Computed values

Calculations on an H atom (neighbours Ga at 1.54 Å (which has 3 O); nearest O at 2.76 and 2.80 Å) at an O vacancy holding one H (charge 0; as H on metal; the missing O was bonded to 3 In and 1 Ga; nearest metals Ga at 1.9 Å, In at 2.6 Å, In at 2.6 Å, In at 3.2 Å and Ga at 3.2 Å) in low-density a-InGaZnO₄ (ρ = 5.53 g/cm³) with HSE06 on r²SCAN geometries (remark: not checked against measurements; a learned potential made the glass; this form is never the stable one in HSE06) yield an isotropic ¹H HFCC of 20.8 MHz, a smallest-magnitude eigenvalue of the ¹H hyperfine matrix of 18.8 MHz, a ¹H hyperfine interaction along the principal axis of second-strongest coupling of 19.2 MHz and a ¹H hyperfine coupling tensor principal component (largest in magnitude) of 24.4 MHz.